First-principles data

MoWMnAl (#216) by PBEsol+DMFT => calculated band gap 0.00 eV
YNi2Ga (P63/mmc), (11-20) surface, 10.2 Å film by GAM (remark: doubtful: it includes the strain energy of another functional's geometry) => surface energy 1.47 J/m2